First-principles data

Compound  Symmetry  Case  Theory  Result
ordered BaGa0.5Al0.5  R3m  under biaxial strain of +1.5% in the (0001) plane  DFT-HSE06  elastic strain energy 3.860 meV/atom; mean in-plane normal stress in the tension-positive convention 0.986 GPa
L12 Ni3Co  -  +2.4% equibiaxial strain in (001), other strain components zero  PET-OMat-S (machine-learned potential)  elastic strain energy 15.12 meV/atom; mean in-plane normal stress in the tension-positive convention 8.933 GPa
InGaAl2P2Sb2  P2  -1.2% biaxial strain in the (001) plane  DFT-PBEsol  elastic strain energy 2.164 meV/atom; mean in-plane normal stress in the tension-positive convention -1.144 GPa
Al3P2As  I-4m2  under biaxial strain of -0.5% in the (110) plane  GFN1-xTB (tight binding)  elastic strain energy 0.320 meV/atom; mean in-plane normal stress in the tension-positive convention -0.488 GPa
silver orthothiophosphate (Ag3PS4)  Pmn2_1  +1% equibiaxial strain in (100), other strain components zero  DFT-PBEsol  elastic strain energy 1.830 meV/atom; mean in-plane normal stress in the tension-positive convention 1.397 GPa
zircon-type lutetium vanadate  I4_1/amd  +2.4% equibiaxial strain in (001), other strain components zero  r²SCAN+rVV10  elastic strain energy 14.30 meV/atom; mean in-plane normal stress in the tension-positive convention 7.020 GPa
K2S2O5  P21/m  -2.25% biaxial strain in the (001) plane, other dimensions held  DFT-r2SCAN  elastic strain energy 4.244 meV/atom; mean in-plane normal stress in the tension-positive convention -1.839 GPa
ordered PbS0.25Se0.5Te0.25  R3m  +3% equibiaxial strain in (11-20), other strain components zero  DFT-r2SCAN  elastic strain energy 13.13 meV/atom; mean in-plane normal stress in the tension-positive convention 2.082 GPa
Mg5Se2Te3  I-4m2  -0.8% uniaxial strain along [001]  SevenNet-0 (machine-learned potential)  elastic strain energy 0.165 meV/atom; axial stress under uniaxial loading (tensile positive) -0.209 GPa
LaBiO2Se  P2_1/m  +3% [001] uniaxial strain  DFT-PBEsol  elastic strain energy 5.955 meV/atom; axial stress under uniaxial loading (tensile positive) 3.045 GPa
AgBS2  I-42d  -3% biaxial strain in the (001) plane, other dimensions held  DFT-PBEsol  elastic strain energy 24.28 meV/atom; mean in-plane normal stress in the tension-positive convention -8.669 GPa
ordered GeS0.5Te0.5  Cm  under biaxial strain of +1% in the (100) plane  DFT (LDA)  elastic strain energy 1.455 meV/atom; mean in-plane normal stress in the tension-positive convention 1.066 GPa